Calculated properties

With B3LYP, we obtain for GeInBiSe (P3m1) (remark: doubtful: the result may owe much to the strain of another method's geometry) a calculated band gap of 0.92 eV.